Computed values

Task: estimate the DFT-LDA result for MnBiInTe4 in #160.
Answer: D(E) averaged from about 0.2 eV below to about 0.2 eV above EF 0.400 states/eV per atom, spin polarization near the Fermi level 11.82 % and maximum spin magnetic moment on a single atom 4.462 Bohr magnetons